| formula | symmetry | theory | plasma frequency ω$_p$ [eV] | root-mean-square Fermi velocity [×10⁵ m/s] | figure of merit ρ$_{0λ}$ [×10⁻¹⁶ Ω m²] | smallest intraband plasma frequency [eV] | ω$_p$,max [eV] | resistivity scaling figure of merit ρλ for the best axis [×10⁻¹⁶ Ω m²] |
|---|---|---|---|---|---|---|---|---|
| AlAu$_6$Ca | P4/mmm, #123 | r2SCAN | 5.25 | 6.97 | 14.6 | 4.25 | 5.69 | 13.6 |